r2SCAN-D4/SMD//B3LYP-D4 gives the aqueous cleavage of the Si-N bond of Si(OH)3-N(CH3)2 (a cluster model of SiCN) by water (helped by H3PO4) (3 further explicit waters, etchant at 1 mol/L, associative path) (remark: this method missed its lab check; ωB97M-V's Si-N barriers are far below those from measured etch rates) a Gibbs free energy barrier at 25 °C (largest rise from the reactants or any preceding minimum, including off-path minima) of 26.9 kJ mol⁻¹ and a lg(k/s⁻¹) per bond from Eyring theory at 25 °C and c(etchant) = 1 mol/L of 8.1.